According to r²SCAN with semicore states, a Zn atom (bonded to 5 O at 2.03 to 2.14 Å) in amorphous mixed oxide of indium, gallium and zinc in the atomic proportions 2:3:1 (defect-free, quenched sample 7) (remark: such values missed their lab check; a learned potential made the glass) has a ⁶⁷Zn C_Q of 10.7 MHz. According to ωB97M-V/C-PCM//B3LYP-D4, the aqueous cleavage of the Ge-Ge bond of GeH2(OH)-GeH3 (a cluster model of germanium) by OH⁻ with N(CH3)4⁺ (3 further explicit waters, etchant at 1 mol/L, its parts already together, associative path) (remark: this method missed its lab check) has a Gibbs free energy change from the separated reactants to the product complex at 25 °C of 9.4 kJ/mol. At the HSE06 on r²SCAN geometries level, a Ga atom (bonded to 4 O; 3.13 Å from the defect) at interstitial H (charge +1; as a hydroxyl; nearest metals Zn at 2.5 Å, Zn at 2.5 Å, Zn at 2.6 Å, Ga at 3.1 Å and In at 3.6 Å) in amorphous mixed oxide of indium, gallium and zinc in the atomic proportions 1:3:6 (remark: such values missed their lab check; a learned potential made the glass; includes a lasting rearrangement of the glass) shows a ⁷¹Ga QCC (C_Q) of 22.0 MHz. According to r²SCAN, the O_i defect in ZrSi2 [Cmcm] (most stable site, O next to 1 Si and 1 Zr) has a Bader charge on O of -1.55 e and an O Bader volume of 10.5 Å³.